Simulation summary

With DFT (LDA), we obtain for rhombohedral Cs$_2$H$_6$SnO$_6$ in R-3 a calculated band gap E$_g$ of 3.28 eV. Calculations on a trigonal ordered Mg$_{0.5}$Zn$_{0.5}$O(11-20) slab in P3m1 (9.8 Å thick) with LDA+U (remark: doubtful: it includes the strain energy of another functional's geometry) yield a surface energy per unit area of 1.41 J m-2. With SevenNet-l3i5 (machine-learned potential), we obtain for orthorhombic Mg$_2$SnZnO$_4$ (magnesium tin zinc oxide) in Cmmm a volume per atom of 11.7 Å^3/atom. With PET-OMAD-S (machine-learned potential), we obtain for the $\mathrm{Ga_{Hf}}^{0}$ defect in tetragonal Hf$_2$Ga intermetallic in I4/mcm (Hf-rich limit, 24-atom supercell) an E$_{form}$ of 2.12 eV. Calculations on the (010) surface of Hg2ZnSTe2 in Imm2 (6.6 Å film) with PBE+D3 yield an electron affinity χ of 4.03 eV. Calculations on a monoclinic Ge$_2$Si(001) slab in C2/c (slab thickness 9.7 Å, H-passivated) with DFT-PBEsol yield an electron affinity χ of 3.68 eV. Calculations on Te substituting for Se in WVS3Se in P3m1 (1 in 4) with PBE+D3(BJ) yield a DOS near E$_F$ (about ±0.4 eV) of 0.303 states/eV per atom, a spin polarization near E$_F$ of -18.97 %, a total magnetic moment per cell of 3.21 μ_B and a maximum local spin moment of 0.629 μ_B. Calculations on the (001) surface of rutile WO2 in P42/mnm (6.7 Å film) with DFT-PBE (remark: doubtful: it includes the strain energy of another functional's geometry) yield a surface energy per unit area of 1.57 J m-2. Calculations on the $\mathrm{V_{P}}^{0}$ defect (next to 3 B and 1 Ga) in monoclinic Al$_2$Ga$_2$BP$_5$ in Cm (30-atom supercell) with DFT-PBE yield a total magnetic moment per cell of 0.913 μ_B and a maximum local spin moment of 0.127 μ_B. Calculations on a sheet of W2MoS3Se3 in Cm (1 layer) with PBE+D3(BJ) yield a cleavage energy E$_{cl}$ of 0.53 J m-2. Calculations on a B1 potassium fluoride(001) slab (8.1 Å thick) with HSE06@PBE yield an electron affinity χ of 0.71 eV. Calculations on tetragonal NbFeZn$_2$ intermetallic in P4/mmm with DFT-PBEsol yield a net magnetic moment μ of 0.63 μB per atom.